Simulation summary

## Na6SbBi (space group P-6m2), uniaxial strain ε = +1% along [1-100]
DFT-PBE results
lowest zone-centre optic mode frequency (negative when imaginary): 36.62 cm-1

## Cd4YSbO4 (space group P4/mmm), pressure: 7.5 GPa
PET-OMAD-S (machine-learned potential) results
lowest zone-centre optic mode frequency (negative when imaginary): 34.77 cm-1

## Ti2HfCN2 (space group P3m1)
PET-OMat-S (machine-learned potential) results
lowest zone-centre optic mode frequency (negative when imaginary): 132.1 cm-1

## SnTiBa2O6 (space group Fm-3m), under biaxial strain of -2.4% in the (001) plane
PET-OMat-S (machine-learned potential) results
lowest zone-centre optic mode frequency (negative when imaginary): 102.5 cm-1

## CuPt-ordered InGaAs2 (space group R3m), +2.4% biaxial strain in the (0001) plane
PET-OMat-S (machine-learned potential) results
lowest zone-centre optic mode frequency (negative when imaginary): 45.24 cm-1

## InSc2YN4 (space group Pmmm)
DFT-PBEsol results
lowest zone-centre optic mode frequency (negative when imaginary): 106.0 cm-1

## Pb7S2Se5 (space group C2/m)
PET-MAD-S 1.6 (machine-learned potential) results
lowest zone-centre optic mode frequency (negative when imaginary): 30.38 cm-1

## hexagonal close-packed Ru, under biaxial strain of +1% in the (0001) plane
PET-OMat-S (machine-learned potential) results
lowest zone-centre optic mode frequency (negative when imaginary): 190.9 cm-1

## delta-WN, under biaxial strain of +3% in the (0001) plane
DFT-PBE results
lowest zone-centre optic mode frequency (negative when imaginary): 407.6 cm-1

## GeSnO3 (space group Amm2), using the GeTiO3 cell parameters
DFT-PBE results
lowest zone-centre optic mode frequency (negative when imaginary): -203.6 cm-1

## GeY2S4 (space group I-4m2)
MACE-MPA-0 (machine-learned potential) results
lowest zone-centre optic mode frequency (negative when imaginary): -109.9 cm-1

## Ag2SrSi2 (space group I4/mmm), biaxially strained by +3% in the (001) plane, cell otherwise fixed
PET-MAD-S 1.6 (machine-learned potential) results
lowest zone-centre optic mode frequency (negative when imaginary): 73.87 cm-1

## AgSrAs (space group P6_3/mmc)
PBE+D3(BJ) results
lowest zone-centre optic mode frequency (negative when imaginary): 43.86 cm-1

## K2BrI (space group P4/mmm)
PET-MAD-S 1.6+D3(BJ) (machine-learned potential) results
lowest zone-centre optic mode frequency (negative when imaginary): -32.94 cm-1

## Heusler AlPd2Mn (space group Fm-3m)
DFT-PBEsol results
lowest zone-centre optic mode frequency (negative when imaginary): 129.0 cm-1

## Ga2S3 (space group R-3c)
DFT-PBE results
lowest zone-centre optic mode frequency (negative when imaginary): 65.54 cm-1